Computed values

| Crystal | Space group | Theory | ε″ (interband, 0.5 eV) | ε″ (interband, 0.75 eV) | ε″ (interband, 1 eV) | ε″ (interband, 1.25 eV) | ε″ (interband, 1.5 eV) | ε″ (interband, 2 eV) |
|---|---|---|---|---|---|---|---|---|
| BiRh3O6 | Cmmm, no. 65 | r2SCAN meta-GGA | 8.1 | 15 | 17 | 14 | 8.9 | 6.2 |
| Ag2ZrAl | Fm-3m | r2SCAN meta-GGA | 1.5 | 6.6 | 13 | 17 | 19 | 13 |